Computed values

Within HSE06-D3(BJ)//r²SCAN+rVV10, the reaction GeH3CH3(g) → GeH2CH3* + H* (dissociative adsorption) at the two atoms of one dimer (bare Si and bare Si) on bare silicon (001) wafer surface, 2×1 reconstructed (2.36 nm² surface cell) (remark: not checked against measurements) is found to have a ΔE_ads before reaction (negative if bound) of -0.73 eV and a reaction energy ΔE, separated reactants → product of -2.56 eV.
The etch step (*O)SiF3 + HCl(g) → *OH + SiClF3(g) (HCl breaking the last Si-O back bond; once the site has reacted with 1 HF) on α-quartz SiO2(0001) with 9.7 F per nm² (1.44 nm² cell) was studied in RPBE//r²SCAN+rVV10 (remark: not checked against measurements), where its energy of adsorption before reaction (negative = favourable) equals 0.08 eV, its ΔE_rxn with reactants and products at infinite separation equals -0.25 eV, its ΔE (separated reactants → adsorbed products) equals -0.05 eV and its energy required to desorb the volatile reaction product equals -0.21 eV.